First-principles data

Hf5B2 (hafnium boride) in C2/c, No. 15 was studied in DFT (r2SCAN), where its density equals 12.55 g/cm³, its energy above competing phases equals 116 meV/atom, its cohesive energy equals 6.66 eV/atom and its states at Fermi level equals 0.64 per eV per atom.
Within DFT (r2SCAN), Mg2NbN3 (magnesium niobium nitride) in Ccc2, No. 37 is found to have a density of 3.34 g/cm³, an energy above competing phases of 209 meV/atom and a cohesive energy of 5.07 eV/atom.
Within DFT (r2SCAN), InF3 (indium fluoride) in R-3c, No. 167 is found to have a density of 4.83 g/cm³, an energy above competing phases of -920 meV/atom and a cohesive energy of 4.04 eV/atom. In the lab, it shows a density of 4.39 g/cm³ (hexagonal, 298 K) and a cohesive energy of 4.31 eV per atom (heats of formation).
Within DFT (r2SCAN), TiPd4Cu3 intermetallic in Im-3m, No. 229 is found to have a density of 10.07 g/cm³, an energy above competing phases of 83 meV/atom, a cohesive energy of 4.39 eV/atom and a states at Fermi level of 0.48 per eV per atom.